Computed values

## In_Al near the a-Al2O3/a-InGa3Zn2O8 interface, 2.3 Å deep in the a-Al2O3 layer measured from interface 2, bonded to 4 O
r²SCAN results
remark: one site in one model; a metastable level in HSE06; the glass itself may hold the carrier; the same calculation in HSE06 missed its lab check
(+1/0) charge transition level above the VBM of amorphous InGa3Zn2O8: 0.32 eV

## In_Hf near the a-HfO2/a-InGa3Zn2O8 interface, 5.7 Å deep in the a-HfO2 layer measured from interface 1, bonded to 7 O
TASK results
remark: one site in one model; a metastable level in HSE06; the glass itself may hold the carrier; involves a charge at which the stack's own anions bond to each other; the same calculation in HSE06 missed its lab check
(+1/0) charge transition level above the VBM of amorphous InGa3Zn2O8: 0.84 eV